DFT results

Calculations on ordered Sn₀.₅Ge₀.₅Se₂ in P222₁ (2 + 2 superlattice) with r²SCAN+D3(BJ) (remark: doubtful: it includes the strain energy of another functional's geometry) yield a formation energy per atom of -0.33 eV per atom.
With HSE06, we obtain for Ca₄AgAuO₆ in C2/m (1 + 1 superlattice) (remark: doubtful: it includes the strain energy of another functional's geometry) a formation energy per atom of -1.97 eV per atom.
With r2SCAN, we obtain for Nb₂SiB in P6₃/mmc a formation energy per atom of -0.59 eV per atom.
With PBEsol, we obtain for Y₄CdAuZn₂ in P2/m (2 + 2 superlattice) a formation energy per atom of -0.49 eV per atom.
Calculations on ordered Cs₁.₅Rb₀.₅Sn₂BiSb in Pm (2 + 2 superlattice) with r2SCAN yield a formation energy per atom of -0.40 eV per atom.
With HSE06, we obtain for BaHOBr in P6₃mc a formation energy per atom of -2.17 eV per atom.
With MS0, we obtain for tetragonal scheelite BiVO4 in I41/a (remark: doubtful: it includes the strain energy of another functional's geometry) a formation energy per atom of -2.03 eV per atom.
With PBEsol, we obtain for zirconium orthogermanate (ZrGeO₄) in I4₁/amd a formation energy per atom of -2.66 eV per atom.
Calculations on vanadium digermanide (VGe₂) in I4/mmm with LDA yield a formation energy per atom of -0.22 eV per atom.
With LDA, we obtain for Sc4Cu2ZnAl in R-3m (remark: doubtful: it includes the strain energy of another functional's geometry) a formation energy per atom of -0.31 eV per atom.
With MACE-MPA-0 (machine-learned potential), we obtain for TaRuCoPt in Pmmm a formation energy per atom of -0.43 eV per atom.
Calculations on Nb3V3Ru2 in Amm2 (1 + 1 superlattice) with OFR2 (remark: doubtful: it includes the strain energy of another functional's geometry) yield a formation energy per atom of -0.19 eV per atom.
Calculations on ZrV2Mn in P4/mmm with RPA@r²SCAN yield a formation energy per atom of 0.00 eV per atom.
With PET-MAD-S 1.6 (machine-learned potential), we obtain for In₄HgSeTeS in Pm (2 + 2 superlattice) a formation energy per atom of -0.38 eV per atom.
With mBEEF, we obtain for AgPtCu₂ in P2/c (4 + 4 superlattice) (remark: doubtful: it includes the strain energy of another functional's geometry) a formation energy per atom of -0.02 eV per atom.
Calculations on Ag₂CuNiIn₄ in P6̄m2 (2 + 2 superlattice) with PBEsol yield a formation energy per atom of 0.07 eV per atom.
With AM05, we obtain for Ti₂Cr in I4/mmm (remark: doubtful: it includes the strain energy of another functional's geometry) a formation energy per atom of 0.07 eV per atom.
Calculations on KNaIn2As2 in Cm (1 + 1 superlattice) with MS0 (remark: doubtful: it includes the strain energy of another functional's geometry) yield a formation energy per atom of -0.42 eV per atom.
With MACE-MPA-0 (machine-learned potential), we obtain for Pt2Rh2CuAl3 in Pmmm (3 + 3 superlattice) a formation energy per atom of -0.84 eV per atom.
Calculations on ordered Mo₀.₅W₀.₅Co₄Pt in P4̄m2 (1 + 1 superlattice) with AM05 (remark: doubtful: it includes the strain energy of another functional's geometry) yield a formation energy per atom of -0.02 eV per atom.
Calculations on IrSnS in P2₁/c with HSE06 yield a formation energy per atom of -0.56 eV per atom.
With MS-PBEl, we obtain for WRh2 in Cmcm (remark: doubtful: it includes the strain energy of another functional's geometry) a formation energy per atom of -0.27 eV per atom.
Calculations on ordered PbCd₀.₅Hg₀.₅S₁.₅Se₀.₅ in R3m (2 + 2 superlattice) with optB88-vdW (remark: doubtful: it includes the strain energy of another functional's geometry) yield a formation energy per atom of -0.63 eV per atom.
Calculations on YSiGe in P6/mmm (3 + 3 superlattice) with mBEEF (remark: doubtful: it includes the strain energy of another functional's geometry) yield a formation energy per atom of -0.44 eV per atom.
Calculations on NbAu₄Ag in P4/mmm with PBEsol yield a formation energy per atom of -0.11 eV per atom.
With PET-OMAD-S (machine-learned potential), we obtain for Y₃ZrIr₄ in P4/mmm a formation energy per atom of -0.78 eV per atom.
Calculations on Sc₂HfIn in P4/mmm with r2SCAN yield a formation energy per atom of -0.28 eV per atom.
Calculations on LaAuInGa₂ in Imm2 with r²SCAN+SOC (remark: doubtful: it includes the strain energy of another functional's geometry) yield a formation energy per atom of -0.70 eV per atom.
Calculations on TaIr5 in Cmmm with vdW-DF (remark: doubtful: it includes the strain energy of another functional's geometry) yield a formation energy per atom of -0.40 eV per atom.
With SevenNet-0 (machine-learned potential), we obtain for AlB2-type lutetium diboride in P6/mmm a formation energy per atom of -0.73 eV per atom.
With SevenNet-0 (machine-learned potential), we obtain for Ni2N in Pnnm (remark: doubtful: it relaxed to a cell whose proportions differ from the given one's by over 8%) a formation energy per atom of 0.08 eV per atom.
Calculations on ordered AmOBr₀.₅Cl₀.₅ in P4mm (1 + 1 superlattice) with PBEsol yield a formation energy per atom of -2.73 eV per atom.